With HSE06 hybrid DFT, we obtain for V_O with 2 added H near the a-HfO2/a-In3GaZn2O8 interface (at a depth of 0.5 Å in amorphous In3GaZn2O8 from interface 1) (remark: one site in one model; the glass itself may hold the carrier; the passivant doesn't stay bonded at the defect; a nearby site is lower; a lower state of another sort isn't counted; includes a wider rearrangement of the stack; this method missed its lab check) a thermodynamic charge-state transition energy (+4/+2) measured from the valence band top of amorphous In3GaZn2O8 of 1.51 eV.
Calculations on O vacancy with added S near the amorphous Al2O3/amorphous In3GaZn2O8 interface (at a depth of 0.4 Å in amorphous In3GaZn2O8 from interface 1) with TASK (remark: one site in one model; a metastable level in HSE06; the glass itself may hold the carrier; the passivant doesn't stay bonded at the defect; includes a wider rearrangement of the stack; an unsure charge correction; the same calculation in HSE06 missed its lab check) yield a thermodynamic charge-state transition energy (+4/+3) measured from the valence band top of amorphous In3GaZn2O8 of 1.84 eV.